Computed values

Crystal & Symmetry & Case & Method & Result \\
\hline
orthorhombic La$_{2}$Zn & Cmcm, orthorhombic & on the lattice of MgLa2 & PBEsol & mean NN distance 3.213 Å; mean bond length between the Zn site and its 12 nearest neighbours 3.484 Å \\
rhombohedral Al$_{3}$MoHf$_{2}$ & R$\bar{3}$m, rhombohedral & - & PBEsol & lowest q = 0 optical phonon frequency ν$_{opt}$ (minus sign if imaginary) 113.7 cm-1; e-ph resistivity at 300 K (I ∥ ab) 71.37 uOhm cm; 300 K lattice-scattering resistivity along c 30.03 uOhm cm; λ$_{ep}$ 0.498; 300 K electron mean free path 3.274 nm \\
ZnGa2SeSTe2 & P1 & - & PBEsol & reciprocal of the direction-averaged inverse hole effective mass 0.255 m0; arithmetic mean of the Voigt and Reuss shear moduli 23.51 GPa; E$_{VRH}$ 58.69 GPa; frequency of the highest optical mode at Γ in the computed cell 314.9 cm-1; energy of mixing ΔE$_{mix}$ (reference states: ZnGa$_{2}$S$_{2}$Te$_{2}$ and ZnGa$_{2}$Se$_{2}$Te$_{2}$, both in space group P1) 0.948 meV/atom; Hill-averaged Poisson ratio 0.248 \\
tetragonal Ge$_{2}$N$_{2}$O & I4/mmm, tetragonal & - & PBEsol+U & theoretical band gap E$_{g}$ 0.00 eV \\